Calculations on K2AgAuO4 [P-1] with r2SCAN meta-GGA (remark: doubtful: it includes the strain energy of another functional's geometry) yield an energy of mixing from KAgO2 and KAuO2 in the P21/c structure of -0.404 meV/atom.